| crystal | space group | system | functional | remark | result |
|---|---|---|---|---|---|
| cubic Ca2H6Ru | Fm-3m | - | HSE06 hybrid DFT | - | theoretical energy gap 3.91 eV |
| cubic CsH3Sr | Pm-3m | element: H, temperature: 600, vacancies: 2 | PET-MAD corrected by r2SCAN, by classical dynamics | an upper limit | log10 of the H tracer diffusion coefficient (or its upper bound) at 600 K with 2% H vacancies, from MD with a DFT-corrected potential -6.81 cm²/s; log₁₀ σ_H (ionic, 600 K, 2% of H sites vacant, value or upper limit) -1.80 log₁₀ of S/cm |